Simulation summary

r²SCAN+rVV10 gives Rb2CaH4(001) [I4/mmm] covered by NaI(100) [Fm-3m] a work of separation per unit area of 0.313 J/m², a minimum distance across the interface d_min of 2.86 Å and an interfacial dipole of 1.78 eV.
r²SCAN+rVV10 gives AgAlTe2(101) [I-42d] covered by InF3(01-12) [R-3c] a work of separation per unit area of 0.989 J/m², a minimum distance across the interface d_min of 1.74 Å and an interfacial dipole of -0.751 eV.
r²SCAN+rVV10 gives R-3m MgAl2Se4(0001) on F-43m GaAs(111)A, fit 2 a work of separation per unit area of 0.341 J/m², a minimum distance across the interface d_min of 3.10 Å and an interfacial dipole of -0.580 eV.
r²SCAN+rVV10 gives MgTe2O5(001) [Pbcn] covered by CdSe(110) [F-43m] a work of separation per unit area of 0.262 J/m², a minimum distance across the interface d_min of 2.36 Å and an interfacial dipole of 0.766 eV.
r²SCAN+rVV10 predicts that RbErS2(10-11) [R-3m] covered by RbF(100) [Fm-3m] has a work of separation per unit area of 0.248 J/m², a minimum distance across the interface d_min of 2.60 Å and an interfacial dipole of 0.0254 eV.
r²SCAN+rVV10 predicts that ZrSi2(010) [Cmcm] covered by Ir(100) [Fm-3m], lattice match 3 has a work of separation per unit area of 5.82 J/m², a minimum distance across the interface d_min of 2.34 Å and a work function difference (Ir minus ZrSi2) of 0.278 eV.
r²SCAN+rVV10 predicts that Bi12GeO20(110) [I23] covered by Bi4Si3O12(110) [I-43d] has a work of separation per unit area of 0.825 J/m², a minimum distance across the interface d_min of 2.14 Å and an interfacial dipole of 0.401 eV.
r²SCAN+rVV10 predicts that Fd-3m MgAl2O4(110) on Pbam Bi2Al4O9(010), fit 2 has a work of separation per unit area of 0.690 J/m², a minimum distance across the interface d_min of 1.89 Å and an interfacial dipole of 0.928 eV.
r²SCAN+rVV10 predicts that BAs(110) [F-43m] covered by Cd(10-10) [P6_3/mmc] (remark: this method failed a lab check: work of separation) has a work of separation per unit area of 1.01 J/m².
r²SCAN+rVV10 gives SrTiO3(100) [Pm-3m] covered by Ta(110) [Im-3m] (remark: this method failed a lab check: work of separation) a work of separation per unit area of 3.03 J/m².
r²SCAN+rVV10 predicts that Fm-3m Ni(100) on P4/mmm MnGa(001) has a work of separation per unit area of 4.89 J/m² and a minimum distance across the interface d_min of 2.35 Å.
r²SCAN+rVV10 gives InGaAs2(100) [P-4m2] [zincblende (110)] covered by CdS(110) [F-43m] a work of separation per unit area of 1.30 J/m², a minimum distance across the interface d_min of 2.54 Å and an interfacial dipole of 0.312 eV.